TiAsSe (Immm); r²SCAN+rVV10; shear modulus: 76 GPa; Young modulus: 185 GPa
NiBeB (F-43m); GGA-PBE; shear modulus: 86 GPa; Young modulus: 225 GPa
Ca2EuVO6 (R-3); r²SCAN; shear modulus: 62 GPa; Young modulus: 162 GPa
TiNbRu2 (Fm-3m); GGA-PBE; shear modulus: 68 GPa; Young modulus: 185 GPa
W2TcCo2Si (Cmcm); r²SCAN; shear modulus: 131 GPa; Young modulus: 343 GPa
rhenium oxide trichloride (P2_1/c); r²SCAN+rVV10; shear modulus: 7 GPa; Young modulus: 19 GPa
TaNiB (P-62m); GGA-PBE; shear modulus: 139.2 GPa; Young modulus: 356 GPa
KSrBi (P4/nmm); r²SCAN+rVV10; shear modulus: 6.7 GPa; Young modulus: 17.5 GPa
zinc hexathiohypodiphosphate (C2/m); r²SCAN; shear modulus: 15 GPa; Young modulus: 38 GPa
TiIr2Sn2 (P-3m1); r²SCAN; shear modulus: 71 GPa; Young modulus: 188 GPa
MoCoSi (Pnma); r²SCAN; shear modulus: 120 GPa; Young modulus: 310 GPa
titanium(III) phosphide (P6_3/mmc); r²SCAN; shear modulus: 98 GPa; Young modulus: 241 GPa
sodium cyanate (P2_1/c); GGA-PBE; shear modulus: 10 GPa; Young modulus: 27 GPa
MnFeO3(OH) (Pc); r²SCAN+rVV10; shear modulus: 108 GPa; Young modulus: 274 GPa
La2Pt4InPb (P-3m1); r²SCAN; shear modulus: 31 GPa; Young modulus: 84 GPa
Ni4CuAl3 (R-3m); GGA-PBE; shear modulus: 44 GPa; Young modulus: 122 GPa
Li2HgO2 (I4/mmm); r²SCAN; shear modulus: 22 GPa; Young modulus: 59 GPa
Eu3Ge5 (P-62m); r²SCAN+rVV10; shear modulus: 41 GPa; Young modulus: 97 GPa
LaPtIn2 (Cmcm); r²SCAN; shear modulus: 31 GPa; Young modulus: 82 GPa
Tl2Cu2HfTe4 (C222); r²SCAN+rVV10; shear modulus: 14 GPa; Young modulus: 36 GPa
ZrBeC (P6_3/mmc); r²SCAN; shear modulus: 205 GPa; Young modulus: 467 GPa
Lu2Pt3Au3 (R-3m); r²SCAN; shear modulus: 32 GPa; Young modulus: 90 GPa
NbSiP (P4/nmm); r²SCAN; shear modulus: 95 GPa; Young modulus: 240 GPa
Li4NiN2 (Immm); r²SCAN; shear modulus: 28 GPa; Young modulus: 71 GPa
Na2Bi2Al3F17 (P-1), no spin; r²SCAN+rVV10; shear modulus: 33.8 GPa; Young modulus: 81.9 GPa
Pb2BrClF2 (P4/nmm), no spin; r²SCAN; shear modulus: 18 GPa; Young modulus: 48 GPa
Li3Ta3Pd2Pt4 (Cm); r²SCAN; shear modulus: 48 GPa; Young modulus: 122 GPa
Nb2Si (I4/mcm); r²SCAN; shear modulus: 108 GPa; Young modulus: 274 GPa
lanthanum metaborate (P6_3); r²SCAN; shear modulus: 74 GPa; Young modulus: 191 GPa
LaCu2In (Fm-3m), no spin; GGA-PBE; shear modulus: 23 GPa; Young modulus: 64 GPa
GdAg2 (I4/mmm); r²SCAN+rVV10; shear modulus: 30 GPa; Young modulus: 82 GPa
Y2B7C (Pmc2_1); r²SCAN; shear modulus: 154 GPa; Young modulus: 366 GPa